r2SCAN+rVV10 predicts that single Fe atom on freestanding 1H-WS2 monolayer with two adjacent S column vacancies (four S atoms missing) (remark: not checked against measurements; assumes that the spin changes freely) has a penetration barrier through the sheet from the landing site of 2.33 eV.
HSE06-D3(BJ)//r2SCAN+rVV10 predicts that the reaction O-H* + MoCl5 → O-MoCl4* + HCl at a full inhibitor layer of aniline (bound by aniline + OH* → C6H6N* + H2O; 2.3 per nm²), less one molecule per cell, on hydroxylated m-ZrO2(-111) with 4.5 × 10¹⁴ bridging OH/cm² (surface cell area 1.33 nm²) (remark: not checked against measurements) has a ΔE, separated reactants → adsorbed products of -3.35 eV and a reaction energy to the fully separated products, referenced to the separated reactants of -2.78 eV.